SnZnO2 (space group P4mm, no. 99) was studied in DFT-LDA, where its calculated band gap equals 1.41 eV. Within PBEsol+D3, PbGeO3 (space group Pm-3m, no. 221) (-2% uniaxial strain along [001]) is found to have a calculated band gap of 0.00 eV. When PbGeO3 (phase not stated) is measured, the optical gap is 3.94 eV (powder, nanostructure, flower-like microstructures of nanorods 100-300 nm wide, optical absorption edge). Within GGA-PBEsol, ZrSiO4 (space group Cmmm, no. 65) is found to have a calculated band gap of 1.44 eV. Experimentally, ZrSiO4 (body-centred tetragonal, I41/amd) has a band gap of 6.5 eV (approximate). Nb2W (space group Fmmm, no. 69) was studied in DFT-LDA, where its calculated band gap equals 0.00 eV. Within HSE06@PBE, a nanosheet of GeSe (-0.8% biaxial strain in its plane) is found to have a calculated band gap of 1.16 eV. Within r2SCAN meta-GGA, ordered GeS0.2Se0.8 (space group Immm, no. 71) is found to have a calculated band gap of 0.00 eV. Within vdW-DF-cx, Zr2CN (space group P4/mmm, no. 123) (+0.75% uniaxial strain along [100]) is found to have a calculated band gap of 0.00 eV. Within GGA-PBE, KLiCu2Te2 (space group P-3m1, no. 164) is found to have a calculated band gap of 0.77 eV. ordered Sn0.5Ge0.5O2 (space group Cmmm, no. 65) (+0.5% uniaxial strain along [100]) was studied in HSE06@PBE, where its calculated band gap equals 2.31 eV. Within B3LYP, YSc2Ga3N6 (space group Cm) is found to have a calculated band gap of 3.00 eV. In2BPAs2 (space group I-4m2) was studied in HSE06+D3(BJ), where its calculated band gap equals 0.51 eV. YScB2O6 (space group R-3, no. 148) (+1% biaxial strain in the (0001) plane) was studied in GGA-PBE, where its calculated band gap equals 4.45 eV. Within r2SCAN meta-GGA, Ni2ZnPb (space group Fm-3m, no. 225) (on the lattice of Ni2ZnGe) is found to have a calculated band gap of 0.00 eV. KScHf2O6 (space group Amm2, no. 38) (at 2.5 GPa) was studied in GLLB-SC, where its calculated band gap equals 6.41 eV. Within PBE0, ordered Ge0.7Si0.3 (space group R3m, no. 160) (at 1 GPa) is found to have a calculated band gap of 1.59 eV. wurtzite ZnS (space group P63mc, no. 186) (-2.4% biaxial strain in the (11-20) plane) was studied in revPBE, where its calculated band gap equals 2.19 eV. Measurements on unstrained ZnS (2H, P63mc) find a band gap of 3.91 eV (2 K, gap at Gamma).